First-principles data

TaWCuAl5 (Pmm2) by DFT (r2SCAN) -> shear modulus 107 GPa, elastic modulus (E) 261 GPa
Ca4CrV3O12 (P-1) by r2SCAN+U -> shear modulus 107 GPa, elastic modulus (E) 270 GPa
In2GaAl2O6N (P63mc, No. 186) by DFT (r2SCAN) -> shear modulus 97 GPa, elastic modulus (E) 251 GPa
SiBCP (R3m, No. 160) by r2SCAN+rVV10 -> shear modulus 175 GPa, elastic modulus (E) 402 GPa
zinc-blende ruthenium carbide, spin-unpolarized by r2SCAN+rVV10 -> shear modulus 71.9 GPa, elastic modulus (E) 199 GPa
Na2IrTaO6 (P21/c, No. 14) by DFT (r2SCAN) -> shear modulus 94 GPa, elastic modulus (E) 232 GPa
Ti2Ag5B2 (P-3m1, No. 164) by DFT (r2SCAN) -> shear modulus 58 GPa, elastic modulus (E) 151 GPa
PbThTeO6 (P212121, No. 19) by DFT (r2SCAN) -> shear modulus 46 GPa, elastic modulus (E) 122 GPa
NaSrLaZn3O6 (P212121, No. 19) by DFT (r2SCAN) -> shear modulus 49 GPa, elastic modulus (E) 125 GPa
GaAsHI (P3m1, No. 156) by r2SCAN+rVV10 -> shear modulus 15 GPa, elastic modulus (E) 39 GPa
Ba7Cd2Zn4Hf4O21 (C2/m, No. 12) by DFT (r2SCAN) -> shear modulus 64 GPa, elastic modulus (E) 165 GPa
Sb(BO3)(TeO3) (P3, No. 143) by r2SCAN+rVV10 -> shear modulus 48 GPa, elastic modulus (E) 118 GPa